Simulation summary

SiGe:C (F-43m, [C] = 1.5×10²¹ cm⁻³, 6.25% of the Si sublattice), atomically ordered alloy, neutral dopants on a regular lattice, r2SCAN cell of the dopant-free crystal, SOC off by LAK on r2SCAN geometries (remark: the same calculation in HSE06 missed its lab check; other states lie between the host-like edges) => computed change in the gap between the host-like VBM and CBM on doping 0.011 eV
Bi-substituted 3C-SiC (F-43m, 0.926% of the Si sublattice, dopant concentration 4.5×10²⁰ cm⁻³), neutral dopants on a regular lattice, r2SCAN cell of the dopant-free crystal, SOC off by r2SCAN (remark: the same calculation in HSE06 missed its lab check) => computed change in the gap between the host-like VBM and CBM on doping 0.004 eV
4H-SiC (space group P6₃mc) in which In replaces 2.78% of the C atoms (1.3×10²¹ cm⁻³), periodically repeated neutral dopants, h site coordinated by 4 Si, r2SCAN lattice constants of the pristine host, site symmetry 3m, no SOC by TASK on r2SCAN geometries (remark: not checked against measurements; another form is close in energy, and other methods may prefer it) => computed change in the gap between the host-like VBM and CBM on doping 0.168 eV
Ge (Fd-3m) with Bi on 1.56% of the Ge sites (6.8×10²⁰ cm⁻³), periodic array of neutral dopants, at the undoped r2SCAN lattice, no spin-orbit coupling, conduction band edge taken at L by r2SCAN (remark: the same calculation in HSE06 missed its lab check; the band edge that is followed isn't the host's outermost in this method) => computed change in the gap between the host-like VBM and CBM on doping -0.036 eV
SnO₂:Cl (P42/mnm, 2.08% of the O sublattice, [Cl] = 1.1×10²¹ cm⁻³), periodic doping, neutral dopants in a C2v configuration, cell held at the pristine r2SCAN size and shape, no spin-orbit interaction by LAK on r2SCAN geometries (remark: the same calculation in HSE06 missed its lab check; another form is close in energy, and other methods may prefer it) => computed change in the gap between the host-like VBM and CBM on doping 0.011 eV
aluminum-doped In₂O₃ (Ia-3) containing 9.5×10²⁰ cm⁻³ of substitutional Al_In (3.12% of that sublattice), periodic supercell, dopant charge state q = 0, site next to 6 O, undoped r2SCAN cell parameters, site point group -3, SOC not included by TASK on r2SCAN geometries (remark: the same calculation in HSE06 missed its lab check; another form is close in energy, and other methods may prefer it) => computed change in the gap between the host-like VBM and CBM on doping -0.005 eV
1.56 at.% As-substituted Si (Fd-3m, impurity density 7.7×10²⁰ cm⁻³), neutral dopants on a regular lattice, r2SCAN cell of the dopant-free crystal, SOC off by r2SCAN (remark: the same calculation in HSE06 missed its lab check) => computed change in the gap between the host-like VBM and CBM on doping -0.013 eV
tetragonal SnO₂ (P42/mnm) doped with 8.6×10²⁰ cm⁻³ Ce (3.12% of the Sn sites), neutral dopants on a regular lattice, r2SCAN cell of the dopant-free crystal, SOC off by TASK on r2SCAN geometries (remark: the same calculation in HSE06 missed its lab check; other states lie between the host-like edges) => computed change in the gap between the host-like VBM and CBM on doping 0.193 eV
ZnO (P63mc) with Lu on 6.25% of the Zn sites (2.6×10²¹ cm⁻³), periodic array of neutral dopants, at the undoped r2SCAN lattice, no spin-orbit coupling by r2SCAN (remark: the same calculation in HSE06 missed its lab check) => computed change in the gap between the host-like VBM and CBM on doping -0.015 eV
R3m-phase InGaZnO₄ doped on the Zn site at Si/(Si + Zn) = 11.1 at.% (1.4×10²¹ Si atoms/cm³), Ga and Zn on separate crystal planes, periodically arranged neutral dopants, cell fixed to the undoped r2SCAN one, spin-orbit interaction omitted by HSE06 on r2SCAN geometries (remark: this method missed its lab check) => computed change in the gap between the host-like VBM and CBM on doping -0.215 eV
4H-SiC (space group P6₃mc) in which B replaces 2.08% of the Si atoms (1.0×10²¹ cm⁻³), periodically repeated neutral dopants, h site coordinated by 4 C, r2SCAN lattice constants of the pristine host, site symmetry 3m, no SOC by r2SCAN (remark: the same calculation in HSE06 missed its lab check; another form is close in energy, and other methods may prefer it) => computed change in the gap between the host-like VBM and CBM on doping -0.026 eV
SiGe (F-43m) with Pb on 6.25% of the Si sites (1.5×10²¹ cm⁻³), ordered alloy, periodic array of neutral dopants, at the undoped r2SCAN lattice, no spin-orbit coupling by LAK on r2SCAN geometries (remark: the same calculation in HSE06 missed its lab check) => computed change in the gap between the host-like VBM and CBM on doping -0.134 eV
1.56 at.% Ge-substituted Si (Fd-3m, impurity density 7.7×10²⁰ cm⁻³), neutral dopants on a regular lattice, r2SCAN cell of the dopant-free crystal, SOC off by TASK on r2SCAN geometries (remark: the same calculation in HSE06 missed its lab check) => computed change in the gap between the host-like VBM and CBM on doping -0.006 eV
Ge-substituted 3C-SiC (F-43m) at a doping level of 1.5×10²¹ atoms/cm³ (3.12% of Si lattice positions), neutral dopants on a regular lattice, r2SCAN cell of the dopant-free crystal, SOC off by HSE06 on r2SCAN geometries (remark: this method missed its lab check) => computed change in the gap between the host-like VBM and CBM on doping 0.010 eV
Fd-3m Si with [Ge_Si] = 1.5×10²¹ cm⁻³ (3.12% of lattice sites), neutral dopants on a regular lattice, r2SCAN cell of the dopant-free crystal, SOC off by HSE06 on r2SCAN geometries (remark: this method missed its lab check) => computed change in the gap between the host-like VBM and CBM on doping -0.013 eV
SiGe (F-43m) with P replacing 0.926% of the Ge atoms (2.2×10²⁰ cm⁻³), atomically ordered alloy, neutral dopants on a regular lattice, r2SCAN cell of the dopant-free crystal, SOC off by r2SCAN (remark: the same calculation in HSE06 missed its lab check) => computed change in the gap between the host-like VBM and CBM on doping -0.010 eV
4H polytype of SiC (P6₃mc) in which arsenic occupies 1.56% of the silicon sites (7.6×10²⁰ dopants per cm³), periodic supercell, dopant charge state q = 0, k site next to 4 C, undoped r2SCAN cell parameters, site point group 3m, SOC not included by LAK on r2SCAN geometries (remark: the same calculation in HSE06 missed its lab check; another form is close in energy, and other methods may prefer it) => computed change in the gap between the host-like VBM and CBM on doping -0.044 eV
4H-SiC (P63mc) with Al on 6.25% of the Si sites (3.0×10²¹ cm⁻³), periodic array of neutral dopants, site beside 4 C (hexagonal), at the undoped r2SCAN lattice, site symmetry 3m, no spin-orbit coupling by r2SCAN (remark: the same calculation in HSE06 missed its lab check; another form is close in energy, and other methods may prefer it) => computed change in the gap between the host-like VBM and CBM on doping -0.080 eV
1.56 at.% C-substituted Si (Fd-3m, impurity density 7.7×10²⁰ cm⁻³), neutral dopants on a regular lattice, r2SCAN cell of the dopant-free crystal, SOC off by TASK on r2SCAN geometries (remark: the same calculation in HSE06 missed its lab check) => computed change in the gap between the host-like VBM and CBM on doping -0.008 eV
InGaZnO4 (R3m) with Sn on 25% of the In sites (3.1×10²¹ cm⁻³), crystal with Ga and Zn in separate layers, periodic array of neutral dopants, at the undoped r2SCAN lattice, no spin-orbit coupling by r2SCAN (remark: the same calculation in HSE06 missed its lab check) => computed change in the gap between the host-like VBM and CBM on doping -0.299 eV
GaAs:Sn (F-43m, [Sn] = 1.4×10²¹ cm⁻³, 6.25% of the Ga sublattice), neutral dopants on a regular lattice, r2SCAN cell of the dopant-free crystal, SOC off by LAK on r2SCAN geometries (remark: the same calculation in HSE06 missed its lab check) => computed change in the gap between the host-like VBM and CBM on doping -0.066 eV
P-4m2 phase of Si₃Ge in which nitrogen substitutes for 4.17% of the silicon atoms (1.5×10²¹ dopants per cm³), ordered alloy, periodic array of neutral dopants, site beside 4 Si, at the undoped r2SCAN lattice, site symmetry m, no spin-orbit coupling by r2SCAN (remark: not checked against measurements; another form is close in energy, and other methods may prefer it; other states lie between the host-like edges) => computed change in the gap between the host-like VBM and CBM on doping 0.094 eV
monoclinic β polymorph of Ga₂O₃ (C2/m) with Ga-site Zr doping (site fraction 4.17%, dopant density 1.6×10²¹/cm³), dopants: neutral and periodic, site neighbors: 6 O, lattice: undoped r2SCAN, site symmetry: m, SOC: off by HSE06 on r2SCAN geometries (remark: this method missed its lab check) => computed change in the gap between the host-like VBM and CBM on doping -0.023 eV
2H-WS2 (P63/mmc) with P on 1.56% of the S sites (5.7×10²⁰ cm⁻³), bulk layered crystal, periodic array of neutral dopants, at the undoped r2SCAN+rVV10 lattice, no spin-orbit coupling by HSE06 on r2SCAN+rVV10 geometries (remark: this method missed its lab check) => computed change in the gap between the host-like VBM and CBM on doping -0.106 eV
Fd-3m Si with [C_Si] = 1.5×10²¹ cm⁻³ (3.12% of lattice sites), neutral dopants on a regular lattice, r2SCAN cell of the dopant-free crystal, SOC off by r2SCAN (remark: the same calculation in HSE06 missed its lab check) => computed change in the gap between the host-like VBM and CBM on doping 0.013 eV
R3m-phase InGaZnO₄ doped on the Zn site at Ti/(Ti + Zn) = 11.1 at.% (1.4×10²¹ Ti atoms/cm³), Ga and Zn on separate crystal planes, periodically arranged neutral dopants, cell fixed to the undoped r2SCAN one, spin-orbit interaction omitted by TASK on r2SCAN geometries (remark: the same calculation in HSE06 missed its lab check) => computed change in the gap between the host-like VBM and CBM on doping 0.143 eV
GaAs (F-43m) with Te replacing 3.7% of the As atoms (8.1×10²⁰ cm⁻³), neutral dopants on a regular lattice, r2SCAN cell of the dopant-free crystal, SOC off by r2SCAN (remark: the same calculation in HSE06 missed its lab check) => computed change in the gap between the host-like VBM and CBM on doping 0.034 eV
P-4m2 phase of Si₃Ge in which indium substitutes for 4.17% of the silicon atoms (1.5×10²¹ dopants per cm³), ordered alloy, periodic array of neutral dopants, site beside 2 Si and 2 Ge, at the undoped r2SCAN lattice, site symmetry mm2, no spin-orbit coupling by LAK on r2SCAN geometries (remark: the same calculation in HSE06 missed its lab check; another form is close in energy, and other methods may prefer it) => computed change in the gap between the host-like VBM and CBM on doping -0.234 eV
P-4m2 phase of Si₃Ge with boron substituted for 0.694% of its silicon atoms (2.5×10²⁰ dopants per cm³), ordered alloy, periodic array of neutral dopants, site beside 4 Si, at the undoped r2SCAN lattice, site symmetry -42m, no spin-orbit coupling by LAK on r2SCAN geometries (remark: the same calculation in HSE06 missed its lab check; another form is close in energy, and other methods may prefer it) => computed change in the gap between the host-like VBM and CBM on doping -0.024 eV
P-4m2 phase of Si₃Ge with carbon substituted for 6.25% of its germanium atoms (7.5×10²⁰ dopants per cm³), atomically ordered alloy, neutral dopants on a regular lattice, r2SCAN cell of the dopant-free crystal, SOC off by r2SCAN (remark: the same calculation in HSE06 missed its lab check) => computed change in the gap between the host-like VBM and CBM on doping 0.033 eV
InP (F-43m) with Se replacing 1.56% of the P atoms (3.1×10²⁰ cm⁻³), periodically arranged neutral impurities, cell dimensions from r2SCAN+rVV10 for the undoped crystal, no spin-orbit interaction by r2SCAN (remark: the same calculation in HSE06 missed its lab check) => computed change in the gap between the host-like VBM and CBM on doping -0.020 eV
4H-SiC (space group P6₃mc) in which N replaces 2.08% of the C atoms (1.0×10²¹ cm⁻³), periodic supercell, dopant charge state q = 0, k site next to 4 Si, undoped r2SCAN cell parameters, site point group 3m, SOC not included by HSE06 on r2SCAN geometries (remark: this method missed its lab check; another form is close in energy, and other methods may prefer it) => computed change in the gap between the host-like VBM and CBM on doping -0.066 eV